[GGA-PBEsol] rock-salt ScN (Fm-3m), neutral F interstitial, 32-atom cell: calculated energy gap between occupied and unoccupied states = 0.000 eV
[HSE06@PBE] gallium(III) phosphide, (110) facet, 5.8 Å film: ionization energy = 5.85 eV [experiment: ionisation energy = 5.98 eV (single crystal, (110) face, 1x1 surface)]